First-principles data

1. a-SiO2 (4.1 OH/nm²), band of the umbrella of CH3 bonded to N (one mode per cell) at the reacting site after the step (O)2Hf(NEtMe)2* + H2O → (O)2Hf(NEtMe)(OH)* + HNEtMe (earlier: Hf(NEtMe)4 binds at O-H and loses NEtMe as HNEtMe, then the grafted group loses NEtMe as HNEtMe to another O-H), computational cell 1.5 nm² in area: r²SCAN+rVV10 (remark: such values missed their lab check in r2SCAN+rVV10; one small patch, and a learned potential made the glass; the product may have lower forms) harmonic wavenumber 1438 cm-1